Computed values

Crystal  Space group  Case  Functional  Remark  Result  experiment
GaSe  P-6m2  sheet, 1 layer  PBE+D3(BJ)  -  cleavage energy 0.30 J m-2  -
Nb2SrLi2O7  Cmcm, #63  N(O) (site 1 of 4), 1 in 14  HSE06  -  calculated energy of the lowest unoccupied state relative to the highest occupied state 1.037 eV; M_tot per cell 1 μ_B; highest spin magnetic moment among all atomic sites 0.514 μ_B  -
ordered Mg0.5Cd0.5Cl2  P2/c, #13  -  MACE-MPA-0+D3(BJ) (machine-learned potential)  -  formation energy from the elements -1.69 eV atom⁻¹  -
CdPbSSe  R3m, #160  -  MACE-MPA-0+D3(BJ) (machine-learned potential)  -  formation energy from the elements -0.59 eV atom⁻¹  -
w-aluminium nitride  -  (11-20) surface plane, 7.8 Å film  PBEsol  -  IP 5.71 eV  AlN (P63mc): ionisation energy = 9.5 eV (air-exposed epitaxial film, unchanged after sputter and anneal, synchrotron ARUPS)
ordered ZnS0.5Se0.5  R3m, #160  -  HSE06@PBE  -  calculated maximum gap around the Fermi energy 2.517 eV; calculated energy of the lowest unoccupied state relative to the highest occupied state 2.517 eV  -
NbTaVC3  P3m1, #156  Ta(Nb)^{0}, 24-atom cell  r²SCAN  -  mean radial shift ⟨Δr⟩ of the defect's first neighbours (negative if inward) -0.012 angstrom; maximum host-atom displacement Δr_max 0.099 angstrom  -
ZnK4P2  R-3m, #166  (11-20) surface plane, 8.5 Å film  PBE+D3  -  IP 2.78 eV  -
LaFe2Si2  I4/mmm  (100) surface, 6.1 Å film  PBE  doubtful  avg. NN distance r_NN 2.437 angstrom; film thickness measured between the outermost atomic centers 4.232 angstrom; shortest nearest-neighbor distance 2.219 angstrom  -
Al3Mg5  Amm2, #38  -  LDA  -  near-Fermi-level density of states (DOS, window half-width ≈ 0.4 eV) 0.418 states/eV per atom  -
SnGe3  P63mc  neutral Ge vacancy (next to 1 Ge and 3 Sn), 32-atom cell  PBEsol  -  mean radial shift ⟨Δr⟩ of the defect's first neighbours (negative if inward) -0.403 angstrom; maximum host-atom displacement Δr_max 0.405 angstrom  -
SnBaS2  P21/c, #14  (010) surface plane, 17.8 Å film  PET-OMAD-S (machine-learned potential)  -  surface energy 0.21 J m-2  -